First-principles data

| crystal | space group | system | method | volume [Å³ per atom] |
|---|---|---|---|---|
| Cu2CrSiSe4 | No. 31 | +2.4% biaxial strain in the (100) plane | GGA-PBEsol | 21.4 |
| NbPd2 | No. 71 | - | MS-PBEl | 15.4 |
| Al4As3Sb | No. 160 | - | GFN1-xTB (tight binding) | 22.6 |
| Sc2GeTe | No. 156 | P3m1 order with 25% unlike pairs | r2SCAN meta-GGA | 23.8 |